Calculated properties

- Zr$_6$Co$_{16}$Zn$_7$ (space group Fm$\bar{3}$m, no. 225): r2SCAN formation energy per atom -0.14 eV atom⁻¹